First-principles data

crystal & symmetry & system & theory & surface energy [J/m²] \\
\hline
rutile tin dioxide & #136 & (101) face, 10.7 Å thin film & hybrid DFT (HSE06) & 1.62 \\